Simulation summary

HSE06 run on Cs2SiF6 (No. 225), (111) plane strained biaxially by -2% finished: theoretical E_gap = 9.19 eV
PBEsol run on Sr2Ni3O8 (No. 12) finished: theoretical E_gap = 0.44 eV
PBEsol+SOC run on MgZr2Mo (No. 123) finished: theoretical E_gap = 0.00 eV
HSE06 run on MnSnS4 (No. 10), magnetic moments reversed on every other (100) plane finished: theoretical E_gap = 0.61 eV
evGW0@r²SCAN run on vacancy-ordered double perovskite Rb2PtCl6, (001) plane strained biaxially by +1% finished: theoretical E_gap = 4.83 eV
MN15 run on Ba2Au2STeF2 (No. 99) finished: theoretical E_gap = 2.82 eV
HSE06 run on chalcopyrite CuGaTe2 (I-42d), +1% uniaxial strain along [110] finished: theoretical E_gap = 1.30 eV; vs expt.: unstrained CuGaTe2 (chalcopyrite, I-42d): band gap = 1.23 eV
r²SCAN run on Zr4Ir2Co (No. 166) finished: theoretical E_gap = 0.00 eV
rVV10 run on C6H8B2Te4 (No. 2), under 2 GPa pressure finished: theoretical E_gap = 1.03 eV
HISS run on NiCuIn2 (P-6m2) finished: theoretical E_gap = 0.00 eV
HSE06 run on Ca3MgFe2O9 (No. 164) (remark: doubtful: two programs disagree under PBEsol) finished: theoretical E_gap = 1.40 eV
HSE06 run on Ge3S2Te4 (No. 156), under 1 GPa pressure finished: theoretical E_gap = 0.00 eV
r²SCAN run on ordered BaZn0.5Mg0.5 (No. 44) finished: theoretical E_gap = 0.00 eV
optB88-vdW run on Sr3Ni (P6322) finished: theoretical E_gap = 0.00 eV
HSEsol run on Ge2BiSb3Te8 (No. 6) finished: theoretical E_gap = 0.44 eV
PBEsol run on Cd2Hg2SeTe3 (No. 42) finished: theoretical E_gap = 0.00 eV
HSE06 run on FeSeO (No. 14), (100) plane strained biaxially by -2.4% finished: theoretical E_gap = 2.99 eV
HSE06 run on In3AlP3As (No. 156) finished: theoretical E_gap = 1.41 eV
HSE06 run on MgV2O5 (No. 63), under 6 GPa pressure finished: theoretical E_gap = 3.45 eV
MGGAC run on GeH3Cl (No. 36) finished: theoretical E_gap = 5.95 eV
GW (G0W0 from r²SCAN) run on C4H5NO3 (P212121) finished: theoretical E_gap = 7.52 eV
HSE06@PBE run on SrAlGeH (No. 156), (10-10) plane strained biaxially by +1% finished: theoretical E_gap = 1.17 eV
B1WC run on InTlF6 (No. 143) finished: theoretical E_gap = 4.09 eV
PBEsol+DMFT run on CrAs2S4 (No. 2) finished: theoretical E_gap = 0.00 eV